DFT results

When Al on Ti's site next to F on O's site in rutile TiO2 (P42/mnm) (charge +1, spin 1/2, about C1 symmetry, nucleus: F with 1 Al at 1.92 Å and 2 Ti at 2.16 to 2.21 Å, part of the defect, 2.78 Å from the atom with the most spin) is calculated with HSE (remark: in a test radical the isotropic part was over 25% off the all-electron value), the a_iso(¹⁹F) is -8.04 MHz and the ¹⁹F axial hyperfine parameter (A∥ − a_iso)/2 is 1.68 MHz. We ran PBEsol on HSE06 geometries on the F–Zn complex (F(i)–Zn(Ga)) in wurtzite gallium nitride (charge -1, spin 1/2, about Cs symmetry, nucleus: F with 1 Zn at 1.96 Å, 1 N at 2.19 Å and 2 Ga at 2.20 Å, part of the defect, 2.19 Å from the atom with the most spin) (remark: in a test radical the isotropic part was over 25% off the all-electron value) and found that its a_iso(¹⁹F) is 192 MHz and its ¹⁹F axial hyperfine parameter (A∥ − a_iso)/2 is 164 MHz. When the F–Al complex (F(O)–Al(Ge)) in α-quartz germanium dioxide (#152) (charge -1, spin 1/2, about C1 symmetry, nucleus: F with 1 Al at 1.73 Å, part of the defect, 2.29 Å from the atom with the most spin) is calculated with r²SCAN on HSE06 geometries (remark: this charge is never the stable one; in a test radical the isotropic part was over 25% off the all-electron value), the a_iso(¹⁹F) is 807 MHz and the ¹⁹F axial hyperfine parameter (A∥ − a_iso)/2 is 176 MHz. When F on O's site next to N on O's site in θ-Al2O3 (C2/m) (charge -1, spin 1/2, on the O site with 3 Al at a mean 1.83 Å and the O site with 4 Al at a mean 1.93 Å, about C1 symmetry, nucleus: F with 2 Al at 1.82 to 1.89 Å, part of the defect, 1.82 Å from the atom with the most spin) is calculated with PBEsol on HSE06 geometries (remark: this charge is never the stable one; in a test radical the isotropic part was over 25% off the all-electron value), the a_iso(¹⁹F) is 949 MHz and the ¹⁹F axial hyperfine parameter (A∥ − a_iso)/2 is 42.3 MHz. When the N–F complex (N(O)–F(O)) in hafnon (hafnium silicate) (charge +1, spin 1/2, about Cs symmetry, nucleus: F with 1 Si at 1.66 Å and 2 Hf at 2.31 to 2.61 Å, part of the defect, 2.58 Å from the atom with the most spin) is calculated with DD-PBE0 on HSE06 geometries, the a_iso(¹⁹F) is -14.9 MHz, the ¹⁹F axial hyperfine parameter (A∥ − a_iso)/2 is 2.09 MHz and the net unpaired spin inside the atomic Voronoi polyhedron is -0.001 electrons. We ran HSE on the Zr–F complex (Zr(Hf)–F(O)) in hafnium oxide (HfO2) (#29) (charge 0, spin 1/2, on the O site with 3 Hf at a mean 2.10 Å, about C1 symmetry, nucleus: F with 1 Zr at 2.21 Å, 2 Hf at 2.24 to 2.26 Å and 1 O at 2.45 Å, part of the defect, 2.21 Å from the atom with the most spin) (remark: the electron may be partly the host's own; in a test radical the isotropic part was over 25% off the all-electron value) and found that its a_iso(¹⁹F) is -3.88 MHz and its ¹⁹F axial hyperfine parameter (A∥ − a_iso)/2 is 8.78 MHz.